Simulation summary

Formula & Case & Functional & Remark & Result \\
\hline
interstitial C at the Σ9 (221)[1-10] symmetric tilt grain boundary in CsCl-type NiAl & one solute atom per 0.74 nm² & DFT (r2SCAN) & not checked against measurements & segregation energy from an interstitial site in bulk NiAl (negative if bound) (most stable site) -1.14 eV \\
interstitial H at the coincidence interface of NiAl(110) with O-terminated α-quartz SiO2(0001) & most stable interstitial site, one solute atom per 1.74 nm², matched at 15:8 surface cells, rotated by 30°, SiO2 strained by 2.9% and 0.8% & DFT (r2SCAN) & not checked against measurements; an idealized interface, with no sites tried inside the SiO2; the partner has distorted & segregation energy from an interstitial site in bulk NiAl (negative if bound) -1.51 eV \\
interstitial fluorine at the coincidence boundary between NiAl(110) and the Si-terminated (111) surface of 3C-SiC & solute at the most stable interstitial site, one per 1.16 nm², 10:14 coincidence cell, 10.9° rotation, SiC strained by 1.4% and -0.6% & DFT (r2SCAN) & not checked against measurements; an idealized interface, with no sites tried inside the SiC & segregation energy from an interstitial site in bulk NiAl (negative if bound) -2.90 eV \\
interstitial B at the coincidence interface of NiAl(110) with Ta-terminated WC-type TaN(0001) & one solute atom per 1.51 nm², matched at 13:20 surface cells, rotated by 16.1°, TaN strained by 1.5% and -0.6% & DFT-PBEsol & not checked against measurements; an idealized interface, with no sites tried inside the TaN & segregation energy from an interstitial site in bulk NiAl (negative if bound) (most stable site) -3.28 eV \\